r²SCAN run on zinc-blende CdS (F-43m, #216), antimony incorporated on the sulfur sublattice finished: Q_Bader(Sb), q = +5 = 1.22 e, Q_Bader(Sb), q = +3 = 0.49 e, Q_Bader(Sb), q = -1 = -0.54 e
r2SCAN+rVV10 run on InP, antimony incorporated on the phosphorus sublattice finished: Q_Bader(Sb), q = 0 = -0.58 e